{"compound": "free-standing ZrO2 slab (parent phase: polar orthorhombic Pca21, orientation: (011), cation layers: 8)", "system": "top and bottom surfaces each with 4 adsorbed H2O per 38 Å² cell, polar direction c", "method": "r²SCAN+rVV10", "remark": "not checked against measurements; includes the effect of the field from its faces' net charge", "half the slab's total excess 2D stress along the 5.27 Å lattice vector (tensile positive) [N/m]": -1.16, "excess stress per surface transverse to the 5.27 Å cell edge (positive values tensile) [N/m]": -1.92, "excess shear stress per face along the 5.27 Å cell edge (absolute value) [N/m]": 0.11}